Calculated properties

Cu2ZnSiS4(110)/KCl(100) junction | r²SCAN+rVV10 with HSE06 band edges | ΔE_v (Cu2ZnSiS4 relative to KCl): 2.69 eV | ΔE_c (Cu2ZnSiS4 relative to KCl): -1.20 eV
Pnma SrZrO3(010) on P-4m2 AlInP2(100) [zincblende (110)], fit 4 | r²SCAN+rVV10 with HSE06 band edges | ΔE_v (SrZrO3 relative to AlInP2): -3.18 eV | ΔE_c (SrZrO3 relative to AlInP2): -0.0643 eV
CsAu(110)/AgCuS(110) junction, fit 2 | r²SCAN+rVV10 with HSE06 band edges | ΔE_v (CsAu relative to AgCuS): -0.127 eV | ΔE_c (CsAu relative to AgCuS): -0.185 eV
AlGaN2(100) [wurtzite (11-20)]/CaP(10-10) junction | r²SCAN+rVV10 with HSE06 band edges | ΔE_v (AlGaN2 relative to CaP): -2.27 eV | ΔE_c (AlGaN2 relative to CaP): 1.09 eV